DFT results

HSE06 gives interstitial Hf in monoclinic HfO2 (P21/c) (charge -1, spin 1/2, about C1 symmetry, nucleus: Hf with 7 O at 2.03 to 2.27 Å, 5.09 Å from the atom with the most spin) a spin density integrated over the atom's Voronoi cell of 0.009 electrons and a d-orbital spin population in the atom's PAW sphere of 0.008 electrons.

DD-r2SCAN gives a defect pair of a H interstitial and an O interstitial (Hᵢ–Oᵢ) in beta-Si₃N₄ (net magnetization 1 μB (q = 0), 0 μB (q = -1), metastable geometry for q = -1) (remark: one charge is never the lowest (negative U); such values missed their lab check) a PL band width W(0 K) for electron capture by the 0 state of 0.50 eV.

transition-state theory on r2SCAN+rVV10 (no better than guessing on published processes) gives the initial uptake of trichloro(cyclopentadienyl)hafnium after the inhibitor bis(dimethylamino)dimethylsilane (100 Pa; a full layer wherever it stays) on W(110) (bare) against a-Si₃N₄ terminated by NH₂ at 4.3 per nm² and NH at 4.3 per nm² (p_precursor = 10 Pa) (remark: this method missed its lab check on sticking probabilities; first steps on ideal surfaces, not a film's selectivity; one patch of a glass that a learned potential made; the slab has a lower form; this approach missed its lab check on selectivity; uptake on W(110) may be too high) a log10 of the ratio of the uptake rate on W(110) to that on Si₃N₄ at 250 °C of -12.4 and a log10 of the ratio of the uptake rate on W(110) to that on Si₃N₄ at 350 °C of -10.1.

transition-state theory on ωB97M-V//r2SCAN+rVV10 predicts that the reaction O-H* + MoO2(acac)2 → O-MoO(OH)(acac)2* (MoO2(acac)2 = bis(acetylacetonato)dioxomolybdenum) on amorphous WO3 with 4.1 OH per nm² (a model of tungsten's native oxide) (1.46 nm² cell, gas at 10 Pa) (remark: r2SCAN+rVV10 missed its lab check on sticking probabilities; a lower path may exist; one patch of a glass that a learned potential made; the product can fall back, so it assumes a further step that takes 1 s; with estimated vibrations) has a log10 of the net rate per site in s⁻¹ at 150 °C, ignoring competing reactions of -10.8, a log10 of the net rate per site in s⁻¹ at 250 °C, ignoring competing reactions of -11.8, a log10 of the net rate per site in s⁻¹ at 350 °C, ignoring competing reactions of -12.7 and a log10 of the net rate per site in s⁻¹ at 450 °C, ignoring competing reactions of -13.4.

r2SCAN+SOC gives SnCuLu (P6₃/mmc, hexagonal) (cell and coordinates from the r²SCAN meta-GGA) an average Fermi velocity of 6.42 ×10⁵ m/s.

HSE06 on r2SCAN geometries predicts that an In atom (neighbours O at 2.11, 2.12, 2.12 and 2.30 Å; nearest metal Ga at 2.88 Å; 3.34 Å from the defect) at an O vacancy holding one H (charge 0; as H on metal; the missing O was bonded to 1 In and 2 Ga; nearest metals Ga at 1.6 Å, Ga at 1.7 Å, In at 2.9 Å, Ga at 3.1 Å and Ga at 3.2 Å) in amorphous In-Ga mixed oxide with a molar In-to-Ga ratio of 1:2 (remark: a learned potential made the glass; this form is never the stable one in HSE06) has a s contribution to the local spin moment in the PAW sphere of 0.051 electrons, a p contribution to the atom's net spin in its projector augmented-wave (PAW) sphere of 0.053 electrons and a d-orbital spin population in the atom's PAW sphere of 0.017 electrons.

DD-r2SCAN predicts that a Fe interstitial (Feᵢ) in zinc-blende SiGe (F4̄3m, cubic) (ordered alloy, total magnetic moment 3 μB for q = +1 and 2 μB for q = 0) (remark: such barriers missed their lab check, and real ones can be far lower) has a non-radiative electron-capture barrier by Marcus theory, starting from charge state +1 of 0.61 eV and a Marcus barrier for hole capture in charge state 0 of 0.25 eV.

r2SCAN molecular dynamics gives one impact of a neutral 25 eV Ar atom on dimerized Si(100) (2×1) with a single Cl chemisorbed on every dimer atom (incident along the normal, on a line that passes 1.91 Å from Si 1.2 Å below the top and 0.14 Å from Si 2.5 Å below the top, slab at 0 K, at the moment of the greatest force on the projectile) (remark: the slab is thin for this impact; one trajectory, not a mean) a projectile depth d below the host's uppermost atom (d < 0 above it) of 1.11 Å.

PBE0-D3(BJ) gives the gas-phase reaction GeCl2(OMe2) → GeCl2 + Me2O a Ge-O bond length to the leaving ligand in the reactant of 2.210 Å, a total Wiberg-Mayer bond index to the leaving ligand of 0.33, an inverse compliance constant of the breaking bond of 45 N/m, a q_Bader(LG), reactant (LG = leaving group) of 0.06 e and an electronic dissociation energy with fragments kept at their geometries in the reactant of 75 kJ mol⁻¹.

r2SCAN predicts that an O vacancy with added F near the interface of amorphous HfO2 on amorphous In3GaZn2O8 (5.1 Å into the amorphous HfO2 from interface 1) (remark: one site in one model; the defect moves or rebonds away from this site; a lower structure may be missing; not checked against measurements) has a dissociation energy for release of a free F atom, EF = E_VBM of a-In₃GaZn₂O₈ of 4.29 eV, a detachment energy of fluorine as a free atom when the Fermi level lies at midgap of amorphous In₃GaZn₂O₈ of 4.88 eV and a dissociation energy for release of a free F atom, EF = E_CBM of a-In₃GaZn₂O₈ of 5.48 eV.

HSE06 on r2SCAN geometries predicts that Al₂O₃ (R3̄c, rhombohedral) (corundum-type, hydrostatic tensile loading) (remark: past the first instability in r2SCAN; on a coarse k-mesh that may miss the band edges) has a bandgap at the r2SCAN peak stress of 4.10 eV.

HSE06 on r2SCAN+rVV10 geometries gives GaN in the flat-layer P6_3/mmc-type hexagonal structure (planarity imposed), with Ca on 16.7% and Ti on 16.7% of cation sites (stress-free, Ga₃₂Ca₈Ti₈N₄₈ SQS supercell, one configuration) (remark: not checked against measurements) a highest occupied level relative to that of the wurtzite phase, aligned at the anions of 0.24 eV and a CBM offset from the wurtzite phase with alignment at the anions of -0.37 eV.

binary-encounter-Bethe (BEB) theory on Hartree-Fock orbitals with an ωB97M-V threshold predicts that gaseous RhCp(CO)(CNMe) (name: carbonyl(cyclopentadienyl)(methyl isocyanide)rhodium) (remark: not checked against measurements; Hartree-Fock's electronic state may differ from DFT's) has an electron-impact ionization rate constant (Maxwellian EEDF, Te = 2 eV) of 1.4e-15 m³/s, an electron-impact ionization rate constant (Maxwellian EEDF, Te = 3 eV) of 7.5e-15 m³/s, an electron-impact ionization rate constant (Maxwellian EEDF, Te = 5 eV) of 3.8e-14 m³/s and an electron-impact ionization rate constant (Maxwellian EEDF, Te = 10 eV) of 1.8e-13 m³/s.

DD-r2SCAN gives Si on N's site in wurtzite GaN (P63mc) (net spin 1 μB at charge 0 and 0 μB at charge -1) (remark: such barriers missed their lab check, and real ones can be far lower) an electron capture barrier Eb (classical, CCD, initial charge state q = 0) of 0.52 eV, a non-radiative electron-capture barrier by Marcus theory, starting from charge state 0 of 0.61 eV and a Marcus barrier for hole capture in charge state -1 of 0.96 eV.

rev-vdW-DF2 predicts that the reaction MoHO2Br* → MoO2Br* + H* on Mo(110) (remark: this method missed its lab check) has an ETS − EIS, with the adsorbed reactant as initial state of 0.43 eV.

LC-ωPBE-D3(BJ)/SMD//B3LYP-D4 predicts that Ga–P bond cleavage in Ga(OH)₂(H₂O)-PH₂ (a cluster model of GaP) by HF in aqueous solution (extra explicit waters: 3, etchant: 1 M, path: new group binds to the metal first) (remark: this method missed its lab check; includes the metal's uptake of water; the metal may hold too few waters) has a G(reactant complex) − G(separated reactants) at 25 °C of -15.0 kJ mol⁻¹, a Gibbs energy of the first transition state relative to the separated reactants (Ga-F forms, Ga-O breaks and 3 H transfers, 25 °C) of 25.6 kJ/mol, a Gibbs free energy of the first intermediate (bond intact, new non-water ligand on the metal) relative to the separated reactants at 25 °C of -32.1 kJ mol⁻¹, a ΔG of TS2 vs. separated reactants (H transfer, 25 °C) of 30.8 kJ mol⁻¹, a ΔG(separated reactants → Int2) at 25 °C, with the bond still intact and a new ligand other than water on the metal of -15.4 kJ mol⁻¹ and a Gibbs energy ΔG of the post-reactive complex relative to the reactants at infinite separation (25 °C) of -31.3 kJ mol⁻¹.

PBEsol + Boltzmann transport with a constant relaxation time gives MgZn2-type Re₂Zr (cell and coordinates from the r²SCAN meta-GGA) (remark: the same calculation in r2SCAN missed its lab check on Hall coefficients for a constant mean free path) an ordinary Hall coefficient for B ∥ a and ωcτ ≪ 1 at 295 K (RH < 0 for electrons) of -1.19 ×10⁻¹⁰ m³/C, a low-field ordinary Hall coeff. (295 K, B ∥ c, n-type negative) of 3.63 ×10⁻¹⁰ m³/C and an orientation-averaged normal Hall coefficient at 295 K (low field, negative for n-type conduction) of 0.420 ×10⁻¹⁰ m³/C.

PBEsol gives Ag₂LiGe (Fm3̄m, cubic) (remark: not checked against measurements) a ρ₀λ product (constant mean free path approximation) of 11.7 ×10⁻¹⁶ Ω m².

scalar-relativistic r2SCAN gives an isolated system of one neutral magnesium atom and one neutral tin atom (lowest of the calculated electronic states) a gap from the lowest to the next electron configuration found with the atoms 0.9 Å apart of 0.03 eV, a gap from the lowest to the next electron configuration found with the atoms 1 Å apart of 0.49 eV, a gap from the lowest to the next electron configuration found with the atoms 1.1 Å apart of 0.43 eV, a gap from the lowest to the next electron configuration found with the atoms 1.2 Å apart of 0.24 eV, a gap from the lowest to the next electron configuration found with the atoms 1.3 Å apart of 0.10 eV and a gap from the lowest to the next electron configuration found with the atoms 1.4 Å apart of 0.05 eV.

HSE06 gives Ru incorporated on the Zr sublattice (Ru_Zr) in ZrO₂ (P4₂/nmc, tetragonal) (chemical potentials referenced to the elemental phases) (remark: a hybrid suits this metal reservoir poorly; not checked against measurements) a formation energy with the Fermi level at midgap of 8.97 eV, a q minimizing the formation energy E_f(q) at EF = Eg/2 above the VBM of 0.00 e, a formation energy in the +4 charge state with the Fermi level at the valence band maximum of 2.32 eV, a formation energy in the +1 charge state with the Fermi level at the valence band maximum of 6.63 eV, a formation energy in the 0 charge state with the Fermi level at the valence band maximum of 8.97 eV and a formation energy in the -1 charge state with the Fermi level at the valence band maximum of 12.08 eV.

ωB97M-V//ωB97X-D3(BJ) gives the GeH₃-loss channel in gas-phase electron ionization of GeH₂(GeH₃) yielding 2 electrons and GeH₂⁺ as loosely associated fragments (remark: not checked against measurements) a thermochemical threshold at 0 K of 10.54 eV.

r2SCAN gives an O atom (bonded to 1 In, 1 Ga and 1 Zn; 2.65 Å from the defect) at an O vacancy holding two H (charge +2; as one H on metal and a hydroxyl; the missing O was bonded to 2 Ga and 1 Zn; nearest metals Ga at 2.0 Å, Zn at 2.1 Å, Ga at 2.5 Å, Ga at 3.1 Å and In at 3.4 Å) in a-InGaZnO₄ (remark: not checked against measurements; a learned potential made the glass; without the cell's charged background, about 0.2 eV higher per unit of positive charge; with the core hole its sign may differ) a ΔEB(O 1s, initial state) with respect to the pristine-film O average of 0.27 eV and an initial-state O 1s core-level binding energy shift relative to the same atom in the defect-free structure of 0.41 eV.

transition-state theory on rev-vdW-DF2//r2SCAN+rVV10 predicts that (cyclopentadienyl)tris(dimethylamido)hafnium adsorbed on a full inhibitor layer of acetic acid (bound by AcOH + OH* → C2H3O2* + H2O; 3.4 per nm²), less one molecule per cell, on amorphous SiO2 with 4.1 OH per nm² (1.45 nm² cell, gas at 10 Pa) (remark: not checked against measurements; one patch of a glass that a learned potential made; the slab has a lower form; with estimated vibrations) has a log10(equilibrium coverage) of the molecularly adsorbed species at 250 °C, as a fraction of sites and with reactions neglected of -8.5.

B2GP-PLYP-D3(BJ)//ωB97X-D3(BJ) predicts that gaseous VCp (name: (cyclopentadienyl)vanadium) has a vertical IP of 5.66 eV.

transition-state theory on rev-vdW-DF2//r2SCAN+rVV10 predicts that the reaction [C6H6N]* + Hf(OiPr)4 → OiPr* + [C6H6N]Hf(OiPr)3 (Hf(OiPr)4 = tetraisopropoxohafnium) at a full inhibitor layer of aniline (bound by aniline → C6H6N* + ½ H2; 5.4 per nm²) on bare Cu(111) (1.48 nm² cell, gas at 10 Pa) (remark: not checked against measurements; a surface atom is drawn up, over an unknown barrier; with estimated vibrations) has an Arrhenius activation energy for product desorption into the gas phase at 250 °C of 1.47 eV and a log10 of the first-order rate constant for desorption of the gaseous product in s⁻¹ at 250 °C of 5.1.

rev-vdW-DF2 gives SiF₂I(ads) on Si-terminated MoSi₂(112), tetragonal phase (remark: some starts fell apart, so it may be short-lived) a net Bader charge of the adsorbate of -0.28 e, an adsorbate-induced work function change, one adsorbate per 1.24 nm² of 0.46 eV and an ω_max of the adsorbate (harmonic) of 874 1/cm.

rev-vdW-DF2//r2SCAN+rVV10 predicts that the reaction Hf(NEtMe)4 → C12H31HfN4* + H* (by C-H scission; Hf(NEtMe)4 = tetrakis(ethylmethylamido)hafnium) at a full inhibitor layer of butanal (bound by butanal → C4H7O* + ½ H2; 3.8 per nm²) on bare Ru(0001) (1.57 nm² cell) (remark: not checked against measurements; the inhibitors move aside, over an unknown barrier) has an energy of the adsorbed products relative to the separated reactants of 0.36 eV.

DD-PBE0 on r2SCAN geometries gives interstitial Ag in amorphous SiO₂ (cell average, taking the minimum-energy configuration from each cell) (remark: not checked against measurements; a learned potential made the glass; an electronic state is unsure; this method may prefer other sites) a (+2/+1) charge transition level above the VBM of 0.35 eV.

PBEsol gives anatase TiO2 with 1 Si for Ti in 8 formula units ((101) film at +2% biaxial strain, space group Cm, the ideal anatase cell's axes, single domain at 0 K and fixed strain) (remark: the same calculation in r2SCAN+rVV10 missed its lab check) an effective out-of-plane k value over ±1 MV/cm of 37.0, an out-of-plane polarization change ΔP⊥ under a field of 1 MV/cm applied in the stiffer sense of 3.18 μC/cm2 and an electrostatic energy density stored at 1 MV/cm in the dielectrically stiffer direction along the film normal of 1.58 J/cm³.

PBE0-D3(BJ) on r2SCAN+rVV10 geometries predicts that the reaction Si-N + NH3 → Si-NH2 + H-N of one molecule with one Si-N bond in amorphous SiBCN with 8% H (modelled as Si28B24N54C8H10) (at one 1.67 Å bond picked as typical, with the attacked Si bonded to 3 N and 1 C, and the leaving N to 3 Si at angles of 124° and 140° to the bond) (remark: not checked against measurements; the glass is a bond-switching model; this glass's gap and easiest reactions may be those of defects) has a reactant complex energy with respect to the isolated molecule and the empty glass of 2.49 eV.

rev-vdW-DF2 predicts that substitutional Cu at the Mo site 0.6 Å below the Si-terminated Mo₃Si(110) surface has a Δz of Cu from the topmost clean-surface atoms (positive outward) of -0.53 Å, an off-site displacement of Cu of 0.23 Å, a minimum Cu–Si interatomic distance of 2.53 Å, a minimum Cu–Mo interatomic distance of 2.69 Å, a Bader effective charge of Cu of -0.01 e and a largest atomic displacement in the host lattice of 0.05 Å.

LAK on r2SCAN geometries gives an O atom (bonded to 4 In; to 3 In without the defect; 3.14 Å from the defect) at interstitial H (charge -1; as H on metal; nearest metals In at 1.9 Å, In at 2.1 Å, Ga at 2.2 Å, Zn at 3.0 Å and Zn at 3.1 Å) in amorphous indium gallium zinc oxide with an atomic ratio of In:Ga:Zn = 5:1:3 (remark: such values missed their lab check; a learned potential made the glass; usually not the lowest form at this charge) a ¹⁷O NMR quadrupolar coupling parameter C_Q of 2.42 MHz.